According to DFT (r2SCAN), Zr2Li3Ga (Fmmm) has an E_f of 0.00 eV atom⁻¹.
At the optPBE-vdW level, Ni3Pt5Si4 (C2) shows an E_f of -0.53 eV atom⁻¹.
At the rVV10 level, Fe3Co3Pt4 (P3m1) (remark: doubtful: it includes the strain energy of another functional's geometry) shows an E_f of 0.06 eV atom⁻¹.
According to PET-OMat-S (machine-learned potential), La6FeCoC8 (P-1) has an E_f of -0.26 eV atom⁻¹.
According to PET-OMAD-S (machine-learned potential), chalcopyrite CuGaS2 has an E_f of -0.62 eV atom⁻¹.
According to MACE-MPA-0 (machine-learned potential), TiCo7 (P-6m2) has an E_f of -0.09 eV atom⁻¹.
According to DFT (PBEsol), Lu3Ga2Al2N7 (R3m) has an E_f of -1.12 eV atom⁻¹.
At the OFR2 level, Ta2Al3Ti2 (R-3m) shows an E_f of -0.10 eV atom⁻¹.